r2SCAN meta-GGA predicts that rhombohedral TiNbCN (space group R3m) has a crystallographic density D_x of 6.64 g/cm3, a cohesive energy per atom of 7.10 eV per atom and a DOS at E_F of 0.335 per eV per atom.

vdW-DF-cx gives monoclinic Ta3SeS8 (space group P21/m) a volume of 18.5 Å³/atom.

r2SCAN meta-GGA predicts that a (10-11) slab of hexagonal Mn3Pt (space group P63/mmc) has a γ_surf of 1.76 J/m².

r2SCAN meta-GGA gives tetragonal CaInSn2 (space group P4/mmm) a volume of 26.3 Å³/atom.